First-principles data

When gaseous Co(CO)(NO)(PMe3)⁺ (doublet, cation of: carbonyl(nitrosyl)(trimethylphosphine)cobalt) is calculated with ωB97X-D3(BJ), the central atom–ligand distance d(Co–C) is 1.934 Å, the Co–N separation is 1.757 Å, the Co–P separation is 2.313 Å, the C–Co–N valence angle is 127 degrees, the C–Co–P valence angle is 101 degrees and the N–Co–P valence angle is 132 degrees.
We ran ωB97X-D3(BJ) on the gas-phase ligand exchange via proton transfer Co(CH₂CHCH₂)(CO)₃ + (CH₃)₂NNH₂ → Co(CH₃N(CH₃)NH)(CO)₃ + CH₃CHCH₂ and found that its distance between the Co and C atoms of the reacting bond in the first reactant is 1.99 Å, its Mayer bond order in reactant 1 of the Co–C bond involved in the reaction is 1.93, its Hirshfeld charge of Co in the first reactant is -0.02 e, its H–N bond length (reacting bond, second reactant) is 1.01 Å and its Mayer bond order of the reacting H-N bond in the second reactant is 0.99.